We ran r2SCAN+rVV10 on r2SCAN geometries on one impact of a neutral 50 eV Ar atom on amorphous SiO2 surface with a free OH density of 1.4 nm⁻² (polar angle 30° from the surface normal, flight line 1.65 Å from O 0.6 Å down from the top and 1.90 Å from Si 1.2 Å down from the top, slab temperature 0 K) (remark: not checked against measurements; one trajectory, not a mean; a learned potential made the glass) and found that its permanent energy change of the relaxed substrate and any sputtered or scattered species at rest, referenced to the unbombarded substrate and free projectile is 4.77 eV. When the gas-phase oxygen transfer Ir(Me-amd)(CO) + N2O → IrO(Me-amd)(CO) + N2 (Me-amd: N,N'-dimethylacetamidinate) is calculated with ωB97X-D3(BJ), the 298 K reaction entropy at 1 bar is 2.9 J/(mol K) and the ΣZPE(products) − ΣZPE(reactants) is -9.5 kJ mol⁻¹. We ran a mean-field microkinetic model on rev-vdW-DF2 (worse than guessing on published processes) on thermal ALD of CoSi2 on Co/Si-terminated CoSi2(110) from Co(Me-amd)2, then SiCl4, then H2 (doses: 10 Pa for 2 s then 100 Pa for 10 s then 100 Pa for 10 s, with 5 s purges, Me-amd: N,N'-dimethylacetamidinate) (remark: this model missed its lab check; the model has no sink for the precursor's carbon, so any that stays limits growth; no growth of CoSi2, with solid C favoured; that may be false, as this functional puts deposition too far uphill) and found that its net growth per cycle (GPC) of Co at 100 °C is 0.00 atoms/nm² and its net growth per cycle (GPC) of Si at 100 °C is 0.00 atoms/nm². We ran LAK on r2SCAN geometries on an In atom (bonded to 6 O at 2.07 to 2.33 Å) in non-crystalline In-Ga oxide of metal composition In:Ga = 1:5 (quenched structure 4, no defects) (remark: such values missed their lab check, which had only other elements; a learned potential made the glass; the sign means little, as η is near 1) and found that its ¹¹⁵In C_Q is 189 MHz. We ran DFT (r2SCAN) on Sn substituting for Al at the Σ3 (111)[1-10] symmetric tilt grain boundary in CsCl-type IrAl (one solute atom per 0.62 nm²) (remark: not checked against measurements) and found that its solute segregation energy to the energetically preferred site from a substitutional site in bulk IrAl (negative if bound) is -2.63 eV. When CHC* → CH* + C* on θ-CuAl2(101) (Al/Cu termination) is calculated with harmonic transition-state theory on r2SCAN+rVV10//rev-vdW-DF2 (remark: the same calculation in rev-vdW-DF2 missed its lab check on barriers; the saddle has no imaginary mode on a rigid slab; the surface itself rearranges), the log10 of the forward rate coefficient in s⁻¹ at 200 °C is -0.2, the log10 of the forward rate coefficient in s⁻¹ at 300 °C is 2.1 and the log10 of the forward rate coefficient in s⁻¹ at 400 °C is 3.7. When a Zn atom (bonded to 4 O; 2.67 Å from the defect) at interstitial H (charge -1; as a hydroxyl; nearest metals Zn at 2.4 Å, Ga at 2.5 Å, In at 2.6 Å, Zn at 2.7 Å and Zn at 2.7 Å) in amorphous indium gallium zinc oxide with an atomic ratio of In:Ga:Zn = 1:4:1 is calculated with DFT (r2SCAN) (remark: such values missed their lab check; a learned potential made the glass; it may ionize in a larger cell; metals trap two of the electrons, and in HSE06 such forms are almost never as stable as charge +1), the ⁶⁷Zn NQCC (C_Q) is 31.3 MHz and the asymmetry parameter of the nuclear quadrupole interaction is 0.17. We ran PBEsol on r2SCAN geometries on Cr_Sc in ScAl (space group Pm-3m) (chemical potentials bounded by the elemental phases or spontaneous vacancy formation, competing compounds not considered) (remark: not checked against measurements) and found that its solution energy of Cr under Sc-rich conditions, relative to bulk Cr is 1.66 eV and its solution energy of Cr under Al-rich conditions, relative to bulk Cr is 0.72 eV. We ran HSE06-D3(BJ)//r2SCAN+rVV10 on the reaction Sn* + 4 F* + 3 Si(CH3)3(OCH3)(g) → Sn vacancy + SnF(OCH3)3(g) + 3 SiF(CH3)3(g) at a top Sn atom (originally bonded to 6 F) on SnF4(001) surface (surface unit cell of 1.65 nm²) (remark: r2SCAN+rVV10 missed its lab check on which materials etch) and found that its total reaction energy per atom removed is 3.28 eV. When Si-site Ta at the 90° C-core Shockley partial in SiC (silicon carbide) (space group F-43m) (Burgers vector 1/6⟨112⟩, line along ⟨110⟩, glide plane (111), core structure: glide set, with the double-period reconstruction, one defect per 12.3 Å of line) is calculated with DFT (r2SCAN) (remark: this method missed its lab check in Si), the segregation energy to the dislocation for charge state +1, sign chosen so that positive means attraction is 0.94 eV. When one H2O molecule on free-standing monolayer 1H-MoS2 with a hole of one ring (three Mo and three S columns) (at the transition state for passing through) is calculated with HSE06-D3(BJ) on r2SCAN+rVV10 geometries (remark: the gas bonds to the opening on its way, and may stay there; the molecule can also react with the sheet), the largest counter-aligned local moment, magnitude within its PAW sphere is 0.72 μ_B, the max. local moment magnitude (PAW sphere) is 0.72 μ_B and the computed electronic bandgap at the Gamma point (periodic sheet, 72 atoms) is 0.92 eV. When N on O's site next to W on In's site in bixbyite In2O3 (space group Ia-3) (charge +2, C1 symmetry, local vibrational mode: the 3rd highest of 6, mostly of atoms other than the defect's N) is calculated with PBEsol at r2SCAN's lattice (remark: its lab check passed, but had no case like this; may lie within the host's longitudinal optical band), the harmonic vibrational frequency is 631 cm^-1. When an Al atom (bonded to 4 O at 1.79 to 1.89 Å and 1 F at 1.83 Å; bonded to the added F; 1.4 Å into the amorphous Al2O3 from the interface) at a Ga dangling bond (backed by three As) with added F (charge 0; 0.6 Å into the In0.5Ga0.5As from the interface) in a stack of Al2O3 on In0.5Ga0.5As(110) is calculated with r2SCAN ΔSCF on HSE06 geometries (remark: atoms' shifts narrowly missed their lab check; one small model of the interface; the alloy is an ordered stand-in; the frozen core made Al's shifts 12% off in test molecules), the Al 2p BE shift (reference: mean peak position inside the amorphous Al2O3, defect absent) is -0.23 eV. When one oxygen atom introduced into the amorphous Ru50Zr50 structure (individual cell, minimum-energy site, local environment: Zr at 2.09, 2.14, 2.16, 2.17 Å) is calculated with DFT (r2SCAN) (remark: a most stable site has a host atom moved to another place, and a lower one may have been missed; a learned potential made the glass), the O vib. freq. (lowest of 3, fixed host) is 309 cm^-1, the median of the three oxygen vibration frequencies in the frozen-host approximation is 366 cm^-1 and the highest of the three O vibrational frequencies with host atoms fixed is 516 cm^-1. When an anatase cell of 8 TiO2 units in which erbium replaces 2 of the titanium atoms and 1 oxygen atom is missing (lowest-energy configuration found, zero stress, space group P1) is calculated with DFT (PBEsol) (remark: not checked against measurements; the anatase cell is probably only metastable), the effective coordination number of Ti is 4.9, the maximum Ti displacement from the ideal position is 1.10 angstrom and the maximum O displacement from the ideal position is 1.19 angstrom. When B substituting for Si at the coincidence interface of Si-terminated NiSi2(111) with Ta-terminated WC-type TaN(0001) (one solute atom per 0.88 nm², matched at 7:12 surface cells, rotated by 10.9°, TaN strained by -1% and -1%) is calculated with DFT (r2SCAN) (remark: this method missed its lab check; an idealized interface, with no sites tried inside the TaN; the host has moments that may be an artifact; the conductor would break within itself first), the change in Griffith work of interfacial separation per solute atom (Rice-Wang, negative if embrittling), solute on the NiSi2 fracture surface is 0.72 eV and the ΔW_sep (solute on the NiSi2 fracture surface) is 0.13 J/m².